1. hexagonal La2O3 (space group #164), Hf-Hf pair (Hf_La–Hf_La), charge-state-specific ground-state geometry: r2SCAN (remark: depends on the cell's size; its two charges lie on unlike sites or axes; not checked against measurements) pressure coefficient of ε(+2/0) − EV -1 meV/GPa, shift per unit pressure of the (+2/0) trap depth measured from the conduction band edge, EC − ET 3 meV/GPa